BaBi2Cu2 (P4/nmm)
functional: HISS
lowest optical phonon at the zone centre (negative if imaginary): 24.19 cm⁻¹

AsCdLaO (P4/nmm), cell parameters taken from LaZnAsO
functional: SevenNet-0 (machine-learned potential)
lowest optical phonon at the zone centre (negative if imaginary): 52.68 cm⁻¹

Al2BP3 (P3m1), at 1.5 GPa
functional: PBEsol
lowest optical phonon at the zone centre (negative if imaginary): 84.93 cm⁻¹
mean lattice thermal conductivity at 300 K: 32.03 W/(m K)
lattice thermal conductivity across the c axis at 300 K: 33.02 W/(m K)
lattice thermal conductivity along the c axis at 300 K: 30.04 W/(m K)
mean lattice thermal conductivity at 300 K with a single isotope of each element: 32.18 W/(m K)

Hf2Zr3NbN6 (P-6m2)
functional: PET-OMAD-S (machine-learned potential)
lowest optical phonon at the zone centre (negative if imaginary): 66.73 cm⁻¹

Cl6Cs2HgPb (Fm-3m)
functional: PET-MAD-S 1.6 (machine-learned potential)
lowest optical phonon at the zone centre (negative if imaginary): -51.65 cm⁻¹

InAl3P3As (Pmm2), -0.75% biaxial strain in the (001) plane
functional: r²SCAN
lowest optical phonon at the zone centre (negative if imaginary): 74.70 cm⁻¹
mean electronic relative permittivity: 8.024
long-wavelength refractive index (mean over directions): 2.833

MAX-phase AlNTi2, ε_[1-100] = -1%, uniaxial
functional: HSE06
lowest optical phonon at the zone centre (negative if imaginary): 110.2 cm⁻¹

Ge4Sn (C2/m)
functional: r²SCAN
lowest optical phonon at the zone centre (negative if imaginary): 55.82 cm⁻¹
mean lattice thermal conductivity at 300 K: 25.58 W/(m K)
mean lattice thermal conductivity at 300 K with a single isotope of each element: 27.69 W/(m K)

FrLiSeTeZn (C222_1)
functional: r²SCAN
lowest optical phonon at the zone centre (negative if imaginary): 36.47 cm⁻¹
mean electronic relative permittivity: 5.164
long-wavelength refractive index (mean over directions): 2.272

AgBi2AsS2 (I-4m2), at 1 GPa
functional: MACE-MPA-0 (machine-learned potential)
lowest optical phonon at the zone centre (negative if imaginary): 33.75 cm⁻¹

Sr2NbO4 (I4/mmm), at 5 GPa
functional: HSE06
lowest optical phonon at the zone centre (negative if imaginary): 102.5 cm⁻¹

rock-salt InN (Fm-3m), biaxially strained by -1.6% in the (110) plane
functional: GFN1-xTB (tight binding)
lowest optical phonon at the zone centre (negative if imaginary): 252.0 cm⁻¹

NiAg2 (I4/mmm)
functional: PBEsol
lowest optical phonon at the zone centre (negative if imaginary): 110.8 cm⁻¹

MgSn5 (P-62m), ε_[0001] = +1.5%, uniaxial
functional: PET-MAD-S 1.6 (machine-learned potential)
lowest optical phonon at the zone centre (negative if imaginary): -33.52 cm⁻¹

Bi2GeO5 (Cmc2_1), biaxially strained by +1.5% in the (100) plane
functional: r²SCAN
lowest optical phonon at the zone centre (negative if imaginary): 60.09 cm⁻¹
mean electronic relative permittivity: 4.782
long-wavelength refractive index (mean over directions): 2.187

LaO3Tl (P6_3/mmc), cell parameters taken from LaInO3
functional: r2SCAN+D3(BJ)
lowest optical phonon at the zone centre (negative if imaginary): -43.63 cm⁻¹
mean electronic relative permittivity: 4.839
long-wavelength refractive index (mean over directions): 2.200
birefringence (extraordinary less ordinary index): -0.012

WRuCu2 (Cmcm)
functional: r²SCAN
lowest optical phonon at the zone centre (negative if imaginary): 27.86 cm⁻¹

B2NP (P3m1), at 8 GPa
functional: r²SCAN
lowest optical phonon at the zone centre (negative if imaginary): 283.6 cm⁻¹

IrSi2 (Pnnm)
functional: MACE-MPA-0 (machine-learned potential)
lowest optical phonon at the zone centre (negative if imaginary): 58.50 cm⁻¹

Cu2HfMgTe4 (I-42m), biaxially strained by -2% in the (001) plane
functional: PBEsol
lowest optical phonon at the zone centre (negative if imaginary): 36.37 cm⁻¹

GeS2 (I4_1/amd)
functional: LDA
lowest optical phonon at the zone centre (negative if imaginary): -176.6 cm⁻¹

CuNiP (P4/nmm)
functional: PET-OMat-S (machine-learned potential)
lowest optical phonon at the zone centre (negative if imaginary): 63.77 cm⁻¹

Cu5Ga (Cmmm), biaxially strained by +1% in the (001) plane
functional: PET-OMat-S (machine-learned potential)
lowest optical phonon at the zone centre (negative if imaginary): 122.7 cm⁻¹

AlSbO4 (P21)
functional: HSE06
lowest optical phonon at the zone centre (negative if imaginary): -38.10 cm⁻¹

Ca6Se8Zr (Fm-3m), biaxially strained by -0.75% in the (001) plane
functional: PBEsol
lowest optical phonon at the zone centre (negative if imaginary): 72.13 cm⁻¹

Ga2Hg2O5 (R3m)
functional: r²SCAN
lowest optical phonon at the zone centre (negative if imaginary): 17.52 cm⁻¹

GdSnO (P4/nmm)
functional: MACE-MPA-0 (machine-learned potential)
lowest optical phonon at the zone centre (negative if imaginary): 36.61 cm⁻¹

Nb3VGa2C2 (P3m1)
functional: SevenNet-0 (machine-learned potential)
lowest optical phonon at the zone centre (negative if imaginary): 55.05 cm⁻¹

BiSbSeTe2 (P2/m), ε_[010] = +0.75%, uniaxial
functional: r2SCAN+D3(BJ)
lowest optical phonon at the zone centre (negative if imaginary): 39.93 cm⁻¹

Ba2SeTe (R-3m)
functional: PBEsol
lowest optical phonon at the zone centre (negative if imaginary): 72.33 cm⁻¹

Al6NbTa (P4/mmm)
functional: PET-OMat-S (machine-learned potential)
lowest optical phonon at the zone centre (negative if imaginary): -164.8 cm⁻¹

HfCo2B2 (I4/mmm)
functional: r²SCAN
lowest optical phonon at the zone centre (negative if imaginary): 173.8 cm⁻¹